Simulation summary

reaction MoH(Cp)* → MoH* + (Cp)* on Si-terminated Mo3Si(110) / optB88-vdW//rev-vdW-DF2 (remark: this method puts whole depositions too far uphill) / reaction energy relative to isolated adsorbed species, without coadsorbate interactions 1.88 eV
otherwise hydrogen-terminated 4H-SiC(000-1) surface with steps one bilayer high, reaction SiCl2(g) → SiCl2* (addition to dangling bonds; the Si atom bridges the two sites) at two neighbouring atoms of a step's edge (bare Si and bare Si), 2.62 nm² cell / RPBE//r2SCAN+rVV10 (remark: not checked against measurements; a structure isn't fully relaxed; its electronic state is in doubt) / energy of the product relative to the separated reactants -2.51 eV
surface reaction NH<sub>3</sub>_ads + Br_ads → NH<sub>2</sub>_ads + HBr_ads on Si-terminated tetragonal MoSi<sub>2</sub>(112) / rev-vdW-DF2 (remark: not checked against measurements) / reaction energy relative to isolated adsorbed species, without coadsorbate interactions 1.20 eV
loss of one H atom from adsorbed HN(CH<sub>3</sub>)<sub>2</sub> to the W(110) surface, leaving CH<sub>3</sub>NHCH<sub>2</sub>* and H* / RPBE//rev-vdW-DF2 (remark: not checked against measurements) / reaction energy relative to isolated adsorbed species, without coadsorbate interactions -0.53 eV
reaction Co(acac)* + H* → Co* + Hacac* on Al/Co-terminated CoAl(110), Hacac: acetylacetone (enol), acac: acetylacetonate / r2SCAN+rVV10//rev-vdW-DF2 (remark: this method puts whole depositions too far uphill; the energy of spin polarization is rev-vdW-DF2's; the program warned about an electronic state; the slab's lower magnetic state isn't used) / reaction energy relative to isolated adsorbed species, without coadsorbate interactions 1.23 eV
(101) surface of α-cristobalite SiO<sub>2</sub> with a single-silanol density of 4.9 nm⁻², etch step (*O)2SnF2 + H2O(g) → (*O)SnF2(OH) + *OH (H2O breaking the Sn-O back bond; once the site has reacted with 1 HF; Sn in place of the reacting Si atom; the site also has a dative bond to *OH), 1.63 nm² cell / r2SCAN+rVV10 (remark: not checked against measurements; other bonds change too) / product energy relative to the separated reactants at the best site found -0.54 eV
amorphous Al<sub>2</sub>O<sub>3</sub> with 7.2 OH per 100 Å² of surface, reaction Mo(cht)(CO)3 → Mo(cht)(CO)2* + CO (Mo(cht)(CO)3 = tricarbonyl(cycloheptatriene)molybdenum) at a full inhibitor layer of bis(dimethylamino)dimethylsilane (bound by SiMe2(NMe2)2 + H* → SiC4H12N* + C2H7N; 1.8 per nm²), 1.11 nm² cell / optB88-vdW//r2SCAN+rVV10 (remark: not checked against measurements; one patch of a glass that a learned potential made; the slab has a lower form) / ΔE, separated reactants → separated products 1.64 eV
hydrogenated amorphous silicon carbonitride (SiCN:H) with 39% H (modelled as Si36N22C28H54), reaction Si-N + HCl → Si-Cl + H-N of one molecule with one Si-N bond, at one 1.77 Å bond picked as typical, with the attacked Si bonded to 3 N and 1 C, and the leaving N to 3 Si at angles of 118° and 122° to the bond / PBE0-D3(BJ) on r2SCAN+rVV10 geometries (remark: the same calculation in r2SCAN+rVV10 missed its lab check on reaction energies; the glass is a bond-switching model) / net reaction energy E<sub>rxn</sub> (reference: molecule in vacuum and empty glass matrix, negative values favorable) -0.86 eV
β-Si<sub>3</sub>N<sub>4</sub>(0001) with NH<sub>2</sub> and NH coverages of 6.0 and 6.0 nm⁻², etch step (*N)2HfF2 + HCl(g) → (*N)HfClF2 + *NH (HCl breaking the Hf-N back bond; once the site has reacted with 1 HF; Hf in place of the reacting Si atom; the site also has a dative bond to *NH; the site also has a dative bond to *NH2), 1.50 nm² cell / rev-vdW-DF2//r2SCAN+rVV10 (remark: not checked against measurements; other bonds change too) / product energy relative to the separated reactants at the best site found -1.16 eV
clean surface of amorphous InGaZnO<sub>4</sub>, etch step *In + *OH + HBr(g) → *In-Br + H2O(g) (HBr turning OH into H2O, with its Br going to In; once the site has reacted with 1 HBr), 1.16 nm² cell / rev-vdW-DF2//r2SCAN+rVV10 (remark: not checked against measurements; one patch of a glass that a learned potential made; other bonds change too; the reference surface relaxed to a lower form) / E<sub>rxn</sub>, isolated reactants to isolated products -0.32 eV / energy change from the separated reactants to the products as adsorbed, desorption not included -1.49 eV / desorption energy (E<sub>des</sub>) of the gas-phase product 1.18 eV
pristine TiN(100), reaction [CH3O]* + Ru(dmbd)(CO)3 → [CH3O]Ru(dmbd)(CO)2* + CO (Ru(dmbd)(CO)3 = tricarbonyl(2,3-dimethylbutadiene)ruthenium) at a full inhibitor layer of trimethoxy(propyl)silane (bound by Si(nPr)(OMe)3 → SiC5H13O2* + CH3O*; 1.7 per nm²), less one molecule per cell,, 1.78 nm² cell / r2SCAN+rVV10 (remark: not checked against measurements; a spectator ligand has slipped on or left its metal; its electronic state is in doubt) / ΔE, separated reactants → separated products 0.97 eV
Ru (0001), bare, reaction Hf(NMe2)4 → C8H23HfN4* + H* (by C-H scission; Hf(NMe2)4 = tetrakis(dimethylamido)hafnium) at a full inhibitor layer of trimethoxy(propyl)silane (bound by Si(nPr)(OMe)3 → SiC6H15O3* + ½ H2; 1.9 per nm²), less one molecule per cell,, 1.57 nm² cell / r2SCAN+rVV10 (remark: not checked against measurements) / reaction energy before product desorption, relative to the separated reactants -2.55 eV
AlClF<sub>2</sub>* -> AlClF* + F* on γ-TiAl(110) with Al termination / optB88-vdW//rev-vdW-DF2 (remark: this method puts whole depositions too far uphill) / reaction energy relative to isolated adsorbed species, without coadsorbate interactions 0.48 eV
the reaction N2H4* → 2 NH2* on Ir(211) / rev-vdW-DF2 (remark: not checked against measurements) / reaction energy relative to isolated adsorbed species, without coadsorbate interactions -2.42 eV
amorphous HfO2 with 6.7 OH per nm², reaction O-H* + HfCp(NMe2)3 → O-Hf(C5H5)(NMe2)2* + HNMe2 (HfCp(NMe2)3 = (cyclopentadienyl)tris(dimethylamido)hafnium) at a full inhibitor layer of CF3COOH (bound by CF3COOH + OH* → C2O2F3* + H2O; 4.2 per nm²), 1.19 nm² cell / optB88-vdW//r2SCAN+rVV10 (remark: not checked against measurements; a surface atom is drawn up, over an unknown barrier; one patch of a glass that a learned potential made) / reaction energy before product desorption, relative to the separated reactants -0.72 eV / ΔE, separated reactants → separated products -0.15 eV
amorphous Ta2O5 with 4.7 OH per nm², reaction O-H* + Mo(NtBu)2(NMe2)2 → O-Mo(NtBu)(NHtBu)(NMe2)2* (Mo(NtBu)2(NMe2)2 = bis(tert-butylimido)bis(dimethylamido)molybdenum), 1.27 nm² cell / ωB97M-V//r2SCAN+rVV10 (remark: not checked against measurements; one patch of a glass that a learned potential made; the slab has a lower form) / reaction energy before product desorption, relative to the separated reactants -1.88 eV
H atom transfer from adsorbed SiH<sub>3</sub>CH<sub>2</sub>CHCH<sub>2</sub> to the Si-terminated NiSi<sub>2</sub>(111) surface, leaving SiH<sub>2</sub>CH<sub>2</sub>CHCH<sub>2</sub>* / r2SCAN+rVV10//rev-vdW-DF2 (remark: not checked against measurements) / reaction energy relative to isolated adsorbed species, without coadsorbate interactions -0.85 eV
Si(001)-(2×1):H surface, apart from the reacting sites, reaction BCl3(g) → BCl2* + Cl* (dissociative adsorption) at neighbouring atoms of two dimers in one row (bare Ge and bare Ge), 2.36 nm² cell / r2SCAN+rVV10 (remark: not checked against measurements) / energy of the product relative to the separated reactants -1.82 eV
MoO(NH)Cl* rearrangement to MoO(HCl)N* over Mo/N-terminated β-Mo<sub>2</sub>N(001) / r2SCAN+rVV10//rev-vdW-DF2 (remark: this method puts whole depositions too far uphill) / reaction energy relative to isolated adsorbed species, without coadsorbate interactions 2.17 eV
unpassivated clean AlN(11-20) surface, reaction Zn (adatom) + Al (top layer) → Zn (top layer) + Al (adatom) (an adatom's exchange into the top layer), 1.07 nm² cell / ωB97M-V//r2SCAN+rVV10 (remark: not checked against measurements) / reaction energy ΔE 2.43 eV / ΔE<sub>r</sub> to the product at the lowest-energy site found 1.88 eV
reaction Al(N(CH3)2)2(dmap)* → Al(N(CH3)2)(dmap)* + N(CH3)2* on Al/Ni-terminated NiAl(110), dmap: 1-dimethylamino-2-propoxide / r2SCAN+rVV10//rev-vdW-DF2 (remark: this method puts whole depositions too far uphill) / reaction energy relative to isolated adsorbed species, without coadsorbate interactions 0.08 eV
clean Si(001)-(2×1) surface with Ge as the topmost atomic layer, reaction Sb (adatom) + Ge (top layer) → Sb (top layer) + Ge (adatom) (an adatom's exchange into the top layer), 2.36 nm² cell / HSE06-D3(BJ)//r2SCAN+rVV10 (remark: not checked against measurements) / reaction energy ΔE -0.06 eV
trigonally bonded (sp²) a-BN, reaction B-N + HF → B-F + H-N of one molecule with one B-N bond, at one 1.48 Å bond picked for a low transition state, with the attacked B bonded to 3 N, and the leaving N to 3 B at angles of 102° and 143° to the bond / r2SCAN+rVV10 (remark: this method missed its lab check on reaction energies; the glass is a bond-switching model; other bonds change too) / net reaction energy E<sub>rxn</sub> (reference: molecule in vacuum and empty glass matrix, negative values favorable) -2.81 eV
reaction Pt(MeCp)(CH3)3* → Pt(CH3)3* + (MeCp)* on Si-terminated PtSi(011) (axes b < a < c) / r2SCAN+rVV10//rev-vdW-DF2 (remark: this method puts whole depositions too far uphill) / reaction energy relative to isolated adsorbed species, without coadsorbate interactions -2.21 eV
CH<sub>2</sub>N(ads) → HCN(ads) + H(ads) on RhAl(110) with mixed Al/Rh termination / rev-vdW-DF2 (remark: not checked against measurements) / reaction energy relative to isolated adsorbed species, without coadsorbate interactions 0.23 eV
reaction SiN(C(CH3)(NCH3))(CH3)* → Me-amd* + Si* on Ni-terminated δ-Ni2Si(100) (axes b < a < c), Me-amd: N,N'-dimethylacetamidinate / r2SCAN+rVV10//rev-vdW-DF2 (remark: not checked against measurements; the surface itself rearranges) / reaction energy relative to isolated adsorbed species, without coadsorbate interactions 0.18 eV
bare Mo(110), reaction Ta(NtBu)(NMe2)3 → Ta(NMe2)3* + NtBu* (Ta(NtBu)(NMe2)3 = (tert-butylimido)tris(dimethylamido)tantalum), 1.12 nm² cell / r2SCAN+rVV10 (remark: not checked against measurements) / reaction energy before product desorption, relative to the separated reactants, with the surface annealed -4.83 eV
cyclo[CCHCHCHCHCH]* + * → cyclo[CCCHCHCHCH]* + H* over Rh(211) / RPBE//rev-vdW-DF2 (remark: not checked against measurements) / reaction energy relative to isolated adsorbed species, without coadsorbate interactions 0.03 eV
the reaction iPr-dad* → CH3CH(CH3)NCHCHNC(CH3)CH3* + H* on Ni/Si-terminated NiSi(111), iPr-dad: 1,4-diisopropyl-1,4-diazabutadiene / r2SCAN+rVV10//rev-vdW-DF2 (remark: not checked against measurements; the surface itself rearranges) / reaction energy relative to isolated adsorbed species, without coadsorbate interactions 0.12 eV
fluorinated rutile SnO2(110), with 9.3 F per nm², ligand transfer F* + AlCl(CH3)2 → CH3* + AlFCl(CH3), which hands CH3 to a top Sn atom (originally bonded to 5 O and 1 F), 1.29 nm² cell / r2SCAN+rVV10 (remark: not checked against measurements; other bonds change too; sensitive to the slab's thickness) / E<sub>rxn</sub>, isolated reactants to isolated products -1.45 eV / energy change from the separated reactants to the products as adsorbed, desorption not included -1.90 eV / desorption energy (E<sub>des</sub>) of the gas-phase product 0.45 eV
reaction Sc(acac)2* → Sc(acac)* + acac* on Al/Sc-terminated Al3Sc(111), acac: acetylacetonate / r2SCAN+rVV10//rev-vdW-DF2 (remark: this method puts whole depositions too far uphill) / reaction energy relative to isolated adsorbed species, without coadsorbate interactions 0.66 eV
the reaction Ta(NH3)Cp(CO)2* → Ta(NH3)Cp(CO)* + CO* on N-terminated ε-TaN(10-11) / rev-vdW-DF2 (remark: this method puts whole depositions too far uphill; a bond is so stretched that an adsorbate may be little more than its pieces; a pose with a barely broken bond is lower) / reaction energy relative to isolated adsorbed species, without coadsorbate interactions -0.46 eV